With r²SCAN, we obtain for AlVO4 (space group Cmcm) a unit-cell edge length a of 5.498 Å, a b of 8.069 Å, a c-axis length of 5.824 Å, a theoretical density of 3.648 g cm⁻³ and an avg. NN distance r_NN of 1.739 Å.

With GGA-PBEsol, we obtain for Cu5In (space group P-6m2) an average DOS within approximately ±0.2 eV of the Fermi level of 0.274 states/eV per atom, an intraband plasma frequency ω_p (isotropic average) of 7.172 eV, an in-plane Drude plasma frequency of 7.025 eV, a free-carrier plasma energy in the c direction of 7.457 eV, a product of resistivity and electron mean free path, averaged over directions of 9.583 10⁻¹⁶ Ω m² and a resistivity–mean free path product in the basal plane of 9.479 10⁻¹⁶ Ω m².

With GGA-PBEsol, we obtain for TaTi2Fe3Co3Si3 (space group Imm2) a total magnetic moment per atom of 0.3 μ_B/atom.

Calculations on Sc3Ir2Ag (space group Cmmm) with HSE12 yield an average DOS within approximately ±0.2 eV of the Fermi level of 0.376 states/eV per atom.

With PET-OMAD-S (machine-learned potential), we obtain for ZrNbAs (space group I4/mmm) (+0.8% biaxial strain in the (001) plane) a lowest optical phonon frequency at Γ (imaginary shown as negative) of 95.42 cm-1.

With r²SCAN, we obtain for KMgBi (space group P4/nmm) (at 4 GPa) a volume per atom of 30 A^3/atom.

Calculations on Zn4Se2STe (space group Pm) with LDA (VWN) yield an average electron effective mass of 0.30 mₑ.

Calculations on LaIn2AuO6 (space group P-1) with GGA-PBEsol yield a compression modulus of 125 GPa.

With HSEsol, we obtain for CuAlSn2O6 (space group R3) (at 8 GPa) (remark: doubtful) a calculated electronic band gap of 1.3 eV.

With HSE, we obtain for Al4BAs3Sb2 (space group Cm) a calculated smallest direct gap of 1.340 eV and a reciprocal of the direction-averaged inverse hole effective mass of 0.253 mₑ.

With PET-OMAD-S (machine-learned potential), we obtain for TaNb2Al (space group P4/mmm) a C44 of 64.16 GPa, a Hill-averaged Poisson ratio of 0.344, a polycrystalline longitudinal sound velocity of 4.780 km s⁻¹, a polycrystalline shear wave velocity of 2.330 km s⁻¹ and a Debye temperature (elastic) of 302.1 K.

With HSE, we obtain for Mn2CoSn (space group F-43m) (+2.4% uniaxial strain along [111]) a lowest optical phonon frequency at Γ (imaginary shown as negative) of 107.1 cm-1.

Calculations on PtNO2F6 (space group Cmmm) (at 4.5 GPa) with HSE06+D3(BJ) yield a total magnetic moment per atom of 0.1 μ_B/atom.

Calculations on AuAlTe2 (space group R-3m) with GGA-PBEsol yield a ΔE_f of -0.1 eV per atom.

With r²SCAN, we obtain for two-layer pseudowollastonite (CaSiO3) (space group C2/c) (+1% biaxial strain in the (001) plane) a lowest optical phonon frequency at Γ (imaginary shown as negative) of 69.16 cm-1, a mean clamped-ion dielectric constant of 2.704 and a zero-frequency electronic refractive index (directional average) of 1.644. Experimentally, unstrained CaSiO3 (pseudowollastonite, C2/c) has a refractive index of 1.611 (at 589 nm).

With r²SCAN, we obtain for MnAu5 (space group P-62m) a total magnetic moment per atom of 0.8 μ_B/atom.